Calculated properties

rSCAN predicts that HfSi2Zr (Pm) has a density of states N(E) averaged over approximately EF ± 0.4 eV of 0.261 states/eV per atom.
r2SCAN+D3(BJ)-ATM predicts that NbRu2IrO8 (Imm2) has a density of states N(E) averaged over approximately EF ± 0.4 eV of 0.460 states/eV per atom.
rVV10 predicts that MoS4Ta (P-3m1) has a density of states N(E) averaged over approximately EF ± 0.4 eV of 0.319 states/eV per atom.
r2SCAN gives Co7Mo3Ti3 (R3m) a density of states N(E) averaged over approximately EF ± 0.4 eV of 1.127 states/eV per atom.
AM05 predicts that pyrite-type PdS2 has a density of states N(E) averaged over approximately EF ± 0.4 eV of 0.568 states/eV per atom.
LDA gives N8W3 (Cmmm) a density of states N(E) averaged over approximately EF ± 0.4 eV of 0.777 states/eV per atom.
PBE+D3 gives InNaO (P4/mmm) a density of states N(E) averaged over approximately EF ± 0.4 eV of 0.228 states/eV per atom.
r2SCAN+rVV10 gives MoRu6Si6 (P6/mmm) (on the lattice of Co6MoSi6) (remark: doubtful: the average over energy may be far from the value at the Fermi level itself, and can even change the other way) a density of states N(E) averaged over approximately EF ± 0.4 eV of 0.594 states/eV per atom.
LDA gives F5Hg5LiO3 (R3m) (remark: doubtful) a density of states N(E) averaged over approximately EF ± 0.4 eV of 0.105 states/eV per atom.
PBEsol predicts that La4LuSc3Si4 (C2/m) has a density of states N(E) averaged over approximately EF ± 0.4 eV of 1.090 states/eV per atom.
PBE predicts that Ag9InSbSn (P4mm) has a density of states N(E) averaged over approximately EF ± 0.4 eV of 0.313 states/eV per atom.
PBE gives cubic perovskite BaO3Ru a density of states N(E) averaged over approximately EF ± 0.4 eV of 0.576 states/eV per atom, a spin polarization near the Fermi level of -1.63 % and a maximum atom-resolved spin moment of 1.109 μB.
PW91 gives Pb4SiSn (P3m1) a density of states N(E) averaged over approximately EF ± 0.4 eV of 0.305 states/eV per atom.
r2SCAN gives Al8CaCo2Mg (Cmmm) (+1% biaxial strain in the (001) plane) a density of states N(E) averaged over approximately EF ± 0.4 eV of 0.256 states/eV per atom.
LDA gives Ge2BiGaTe5 (P3m1) (P3m1 order with 30% unlike pairs) a density of states N(E) averaged over approximately EF ± 0.4 eV of 0.333 states/eV per atom.
PBE predicts that MoS9W2 (Cmmm) has a density of states N(E) averaged over approximately EF ± 0.4 eV of 0.631 states/eV per atom.